crystal & case & functional & remark & migration barrier over 10 Å from the lowest-energy site [eV] \\
\hline
interstitial Ag impurity in hydrogenated silicon nitride dielectric (amorphous SiN:H, [H] = 20 at.%) & charge +1, mean over cells & DD-PBE0 on r2SCAN geometries & not checked against measurements; the glass is a bond-switching model; the guest binds to a flaw of the glass in some cells & 1.12 \\
Ag interstitial defect in hydrogenated a-C with 36 at.% H & charge +1, mean over cells & PBEsol on r2SCAN geometries & not checked against measurements; the glass is a bond-switching model & 1.51 \\
interstitially incorporated Al in amorphous Ge2As3Se5 & charge +1, mean over cells & DD-PBE0 on r2SCAN geometries & not checked against measurements; a learned potential made the glass; a saddle is unconfirmed; the guest binds to a flaw of the glass in some cells; a lower path may be missing & 2.66 \\
La-atom interstitial in amorphous SiCN:H film material with hydrogen concentration of 21 at.% & charge +1, mean over cells & PBEsol on r2SCAN geometries & not checked against measurements; the glass is a bond-switching model; the guest binds to a flaw of the glass in some cells; a lower path may be missing; the glass settles at the lowest site, which raises the barrier & 3.94 \\